compound	case	theory	remark	result
hydrogen-passivated Si(111) surface with one H per outermost Si atom	Cl atom (in Cl2HMoO2; bonded to Mo; one of 2 alike) of reacted MoO2Cl2 (split into Cl2MoO (on H and Si) and O (on Si)), coverage 0.87 × 10¹⁴ cm⁻²	r²SCAN ΔSCF on r²SCAN+rVV10 geometries	not checked against measurements; other products may be lower	Cl 2p3/2 XPS chemical shift referenced to the Cl atom bonded to Mo in the free MoO<sub>2</sub>Cl<sub>2</sub> molecule -4.34 eV; initial-state Cl 2p3/2 chemical shift referenced to Mo-bonded Cl in the free MoO<sub>2</sub>Cl<sub>2</sub> molecule -2.54 eV; final-state contribution to the Cl 2p3/2 core-level shift relative to Cl bonded to Mo in gas-phase MoO<sub>2</sub>Cl<sub>2</sub> -1.80 eV
amorphous SiO2 with 4.1 OH per nm²	triethylaluminium adsorbed, 1.45 nm² cell	transition-state theory on rev-vdW-DF2//r²SCAN+rVV10	not checked against measurements; one patch of a glass that a learned potential made; the slab has a lower form	Arrhenius E<sub>a</sub> for molecular desorption at 250 °C 0.94 eV; log10 of the first-order rate constant for molecular desorption in s⁻¹ at 150 °C 8.5; log10 of the first-order rate constant for molecular desorption in s⁻¹ at 250 °C 10.7; log10 of the first-order rate constant for molecular desorption in s⁻¹ at 350 °C 12.1; log10 of the first-order rate constant for molecular desorption in s⁻¹ at 450 °C 13.2
the reaction SiHCH3* → SiCH3* + H* on Si-terminated NiSi2(111)	-	harmonic transition-state theory on r²SCAN+rVV10//rev-vdW-DF2	the same calculation in rev-vdW-DF2 missed its lab check on barriers	lg(k<sub>fwd</sub>/s⁻¹) at 200 °C 8.8; lg(k<sub>fwd</sub>/s⁻¹) at 300 °C 9.5; lg(k<sub>fwd</sub>/s⁻¹) at 400 °C 10.0; log10 k<sub>b</sub> (s⁻¹ per site, unit coverages) at 300 °C 8.7
hydroxylated monoclinic ZrO<sub>2</sub> (-111) surface with a bridging OH density of 4.5 nm⁻²	bis(ethylbenzene)molybdenum adsorbed, at a gas pressure of 10 Pa, in a 1.33 nm² simulation cell	transition-state theory on r²SCAN+rVV10	not checked against measurements	log10 of the fractional coverage of physisorbed or chemisorbed intact molecules in equilibrium with the gas at 250 °C, not counting reactions -4.1
the gas-phase dissociative electron attachment e⁻ + ZnMe(iPr) → ZnMe⁻ + iPr	-	r²SCAN-D4//ωB97X-D3(BJ)	not checked against measurements	0 K thermochemical limit for the reaction 1.68 eV
Co guest atoms at the symmetric (10-13)[1-210] tilt boundary of hcp Ru	Ru-site substitution, solute areal density 4.5 nm⁻²	LDA	the functionals differ on the solute's moment	moment on the Co solute atom 0.41 Bohr magnetons
corundum (aluminum(III) oxide)	lithium in an interstitial position, q = +1, without phonon-carrier scattering, orientational average	r²SCAN + T-matrix and Boltzmann transport	this method missed its lab check on dopants that give free carriers; the defect's scattering is probably a little low	defect concentration giving Δκ<sub>L</sub>/κ<sub>L</sub>,0 = −10% at 300 K 1.3e+20 cm^-3
amorphous HfO<sub>2</sub> surface at a coverage of 6.7 OH per nm²	C atom (bonded to 3 H and C; the lower in binding energy of 2 such) of intact adsorbed iPrOH, coverage 0.84 × 10¹⁴ cm⁻²	HSE06 ΔSCF on r²SCAN+rVV10 geometries	not checked against measurements; one small patch, and a learned potential made the glass	core-level C 1s binding-energy shift (relative to C bonded to 3 H and C in gaseous iPrOH) -0.99 eV
a-Si<sub>3</sub>N<sub>4</sub> with an areal density of 4.3 per nm² for NH<sub>2</sub> and 4.3 per nm² for NH	reaction C7H5O2* + H* → C6H6 + CO2* at a full inhibitor layer of benzoic acid (bound by PhCOOH + NH2* → C7H5O2* + NH3; 4.3 per nm²), surface cell area 1.16 nm²	transition-state theory on rev-vdW-DF2//r²SCAN+rVV10	r2SCAN+rVV10 missed its lab check on layers' densities and losses; its edge-sharing tetrahedra may be unusually reactive; one patch of a glass that a learned potential made; the loss may only thin the layer; the slab has a lower form; with estimated vibrations	log₁₀ of the net reaction rate per surface site (s⁻¹) at 150 °C, side reactions ignored -29.5; log₁₀ of the net reaction rate per surface site (s⁻¹) at 250 °C, side reactions ignored -21.2; log₁₀ of the net reaction rate per surface site (s⁻¹) at 350 °C, side reactions ignored -15.6; log₁₀ of the net reaction rate per surface site (s⁻¹) at 450 °C, side reactions ignored -11.5
ligand-exchange pathway from MoO<sub>2</sub>Br<sub>2</sub> + Al(CH<sub>3</sub>)<sub>3</sub> to MoO<sub>2</sub>(CH<sub>3</sub>)Br + Al(CH<sub>3</sub>)<sub>2</sub>Br in the gas phase	-	transition-state theory with Eckart tunneling on PBE0-D3(BJ)//ωB97X-D3(BJ)	not checked against measurements; overstated, as the saddle lies below the reactants	log₁₀ of the second-order rate constant (cm³ molecule⁻¹ s⁻¹) in the infinite-pressure limit at 100 °C -10.7; log₁₀ of the second-order rate constant (cm³ molecule⁻¹ s⁻¹) in the infinite-pressure limit at 200 °C -11.6; log₁₀ of the second-order rate constant (cm³ molecule⁻¹ s⁻¹) in the infinite-pressure limit at 300 °C -12.2; log₁₀ of the second-order rate constant (cm³ molecule⁻¹ s⁻¹) in the infinite-pressure limit at 400 °C -12.6
Σ7 (21-30) twin boundary in WC-type WC	-	LAK + Landauer transport	the same calculation in r2SCAN missed its lab check on pure metals' clean boundaries	AR 15.7 fΩ m²; mean electron reflectance 76.1 %; Landauer conductance divided by cross-sectional area 0.04837 ×10¹⁵ S/m²
gaseous NbBr	name: niobium monobromide	B2GP-PLYP-D3(BJ)//ωB97X-D3(BJ)	not checked against measurements; a ground state's spin is unsure	electron affinity E(optimized neutral) − E(optimized anion) 1.06 eV; first VDE of the corresponding monoanion 1.19 eV